Formula & Symmetry & Functional & Result \\
\hline
NaInPaCl6 & P-31c & r2SCAN+rVV10 & electron effective mass in the ab plane 31 m0 \\
Ba₆Bi₃P & P2₁/c & r2SCAN+rVV10 & energy offset between the first and second valence bands 0.00 eV \\
BiGa₂Sn & P2₁/m & r2SCAN+rVV10 & zz component of the Sn electric-field-gradient tensor in its principal axis system 4.66 ×10²¹ V/m²; asymmetry parameter η of the Sn EFG tensor 0.34; zz component of the Bi electric-field-gradient tensor in its principal axis system 20.9 ×10²¹ V/m²; asymmetry parameter η of the Bi EFG tensor 0.11; modulus of the bismuth nuclear quadrupole coupling e²Qq/h 214 MHz; position of the highest-frequency peak in the bismuth NQR spectrum 35.6 MHz \\
Na₂Cm₂Ti₃O₁₀ & I4/mmm & DFT-r2SCAN & computed VBM–CBM gap 2.4 eV \\
As₄Cu₃RhSr₂ & P-4m2 & DFT-r2SCAN & minimum Cu–As interatomic distance 2.47 Å; minimum Rh–As interatomic distance 2.51 Å; minimum Sr–As interatomic distance 3.27 Å \\
C₃H₁₂F₃N & Pnma & r2SCAN+rVV10 & energy offset between the first and second valence bands 0.00 eV \\
Cl₆KNbTl & P-31c & r2SCAN+rVV10 & me* (DOS) 3.5 m0; Nc at 300 K 1.6e+20 per cm³; energy offset of the next same-spin conduction band 0.00 eV; energy separation to the opposite-spin conduction band minimum 0.46 eV; mh 6.3 m0; effective hole mass for density of states calculations 5.3 m0 \\
Ba2Pd2Bi & Immm & r2SCAN+rVV10 & mean atomic volume 28 Å^3/atom \\